First-principles data

According to PBEsol (partly with r²SCAN force constants) + T-matrix, Ag on C's site in 4H-SiC [P63mc] (4H polytype, hexagonal (h) C site, charge +3) (remark: not checked against measurements; the defect's scattering is probably a little low; a weak resonance can come from the cell's size; from a small supercell, whose images affect the defect strongly) has a ν_res for phonon scattering of 1.7 THz.
According to HSE06 (partly with r²SCAN force constants) + T-matrix, silicon in an interstitial position in cubic C [Fd-3m] (q = -1, spin S = 1/2) (remark: not checked against measurements; leaves out scattering by the defect's spin or reorientation; from a small supercell, whose images affect the defect strongly) has a ν_res for phonon scattering of 7.6 THz.